Task: estimate the DFT (r2SCAN) result for rock-salt AlN co-doped with 16.7 at.% Zn and 16.7 at.% Si (cation basis) (zero external stress, random alloy modelled by one Al32Zn8Si8N48 SQS) (remark: the same calculation in r2SCAN+rVV10 missed its lab check).
Answer: total energy difference with respect to the wurtzite phase 529.2 meV per formula unit

Q: What does RPBE give for near-interface regular Ga–O bond, a-Al2O3 on a-InGaZnO4 (2.3 Å into the amorphous InGaZnO4 from interface 1, total charge 0, reaction: among the atoms of Ga-O + H2, a step that breaks Ga-O, In-O, In-O, In-O, Zn-O, Zn-O, Zn-O, O-Al and H-H and forms In-O, In-O, Zn-O, Zn-H, Zn-O, O-H and O-Al) (remark: one path at one site in one model; a more direct path may be much lower; may include a change elsewhere in the stack; not checked against measurements)?
A: The transition-state energy, ETS, with the bare neutral site and H2 in the gas phase as the energy zero is 2.05 eV.

Q: What does PBE0-D3(BJ)/SMD//B3LYP-D4 give for the aqueous-phase hydrolysis of the Ge-O linkage by H3O⁺ in the Ge(OH)2F-OGe(OH)3 cluster representing GeO2 (3 additional explicit water molecules, 1 M etchant, associative mechanism) (remark: this method missed its lab check; probably too high, as the hydronium must stay beside the bond)?
A: The Δ‡G at 25 °C (greatest increase from the reactants or any preceding local minimum) is 45.9 kJ/mol and the common logarithm of the transition-state theory (TST) rate per bond per second in 1 molar etchant at 25 °C is 4.7.

Q: What does HSE06 on r²SCAN geometries give for Si3N4 [P63/m] (isostructural with β-Si3N4, [10-11] tensile strain under uniaxial stress conditions) (remark: the same calculation in r2SCAN missed its lab check)?
A: The ideal strength in tension, estimated at the strain where the r2SCAN stress peaks is 66.3 GPa.

Q: What does RPBE//r²SCAN+rVV10 give for bare RuAl(110) following sulfur adsorption, 16.0 × 10¹⁴ cm⁻² S added (in-plane supercell area: 1.00 nm2) (remark: a rebuilt layer, which a real surface needn't reach; r2SCAN+rVV10 missed its lab check on level shifts; r2SCAN+rVV10's magnetism here may be an artefact)?
A: The work function is 5.46 eV and the ΔWF vs. unmodified surface is 0.88 eV.

Task: estimate the DD-RSH-CAM result for a sodium dopant on a zinc site (Na_Zn) in ZnInGaO4 [R3m] (remark: a lower state may be missing; the host's gap may be too wide; this method missed its lab check).
Answer: (0/−) level relative to the valence band maximum 1.97 eV and (0/−) level's depth below the conduction band minimum 2.50 eV

Q: What does harmonic transition-state theory on r²SCAN+rVV10//rev-vdW-DF2 give for the reaction MoI2* → MoI* + I* on Mo/N-terminated β-Mo2N(001) (remark: the same calculation in rev-vdW-DF2 missed its lab check on barriers; the program warned about an electronic state)?
A: The log10 of the forward rate coefficient in s⁻¹ at 200 °C is 11.3, the log10 of the forward rate coefficient in s⁻¹ at 300 °C is 11.5 and the log10 of the forward rate coefficient in s⁻¹ at 400 °C is 11.6.

Task: estimate the r²SCAN+rVV10 result for one Cu atom on free-standing monolayer 1T-PtSe2 with one Pt vacancy (at the transition state for passing through).
Answer: out-of-plane position relative to the sheet centre plane 2.32 angstrom, Bader partial charge of copper 0.42 e, minimum Cu–Se distance 2.33 angstrom and deformation energy, E_def, of the 2D sheet 0.29 eV